Computed values

At the rev-vdW-DF2 level, Nb substituting for one Si atom at a depth of 1.9 Å in Si-terminated PtSi(011) (axes chosen so that b < a < c) shows a height of Nb above the clean surface's top atoms of -1.87 Å, a displacement of Nb from the lattice site of 0.46 Å, a distance from Nb to the nearest Pt of 2.59 Å, a distance from Nb to the nearest Si of 2.73 Å, a Bader charge of Nb of 1.39 e and a largest displacement of a host atom of 0.89 Å.
At the rev-vdW-DF2 level, Nb occupying a single Si vacancy 3.1 Å below the δ-Ni2Si(100) surface with Ni termination (axes chosen so that b < a < c) shows a height of Nb above the clean surface's top atoms of -2.89 Å, a displacement of Nb from the lattice site of 0.18 Å, a distance from Nb to the nearest Ni of 2.38 Å, a Bader charge of Nb of 1.12 e and a largest displacement of a host atom of 0.26 Å.
According to rev-vdW-DF2, Nb_Rh in Rh(100) (site depth 1.8 Å) has a height of Nb above the clean surface's top atoms of -1.74 Å, a displacement of Nb from the lattice site of 0.09 Å, a distance from Nb to the nearest Rh of 2.61 Å, a Bader charge of Nb of 1.42 e and a largest displacement of a host atom of 0.04 Å.
At the rev-vdW-DF2 level, Nb in place of one Ti atom 2.2 Å below the Ti(0001) surface (remark: magnetic, but relaxed without spin) shows a height of Nb above the clean surface's top atoms of -2.05 Å, a displacement of Nb from the lattice site of 0.11 Å, a distance from Nb to the nearest Ti of 2.74 Å, a Bader charge of Nb of -1.31 e and a largest displacement of a host atom of 0.10 Å.
At the rev-vdW-DF2 level, one Nb atom filling a single Ni vacancy 0.1 Å beneath the Ni/Si-terminated (010) facet of NiSi (axes chosen so that b < a < c) shows a height of Nb above the clean surface's top atoms of 0.40 Å, a displacement of Nb from the lattice site of 0.77 Å, a distance from Nb to the nearest Si of 2.48 Å, a distance from Nb to the nearest Ni of 2.70 Å, a Bader charge of Nb of 0.81 e and a largest displacement of a host atom of 0.23 Å.
At the rev-vdW-DF2 level, Nb_Ru in Ru(10-10) (site depth 3.0 Å) shows a height of Nb above the clean surface's top atoms of -2.98 Å, a displacement of Nb from the lattice site of 0.02 Å, a distance from Nb to the nearest Ru of 2.67 Å, a Bader charge of Nb of 1.21 e and a largest displacement of a host atom of 0.05 Å.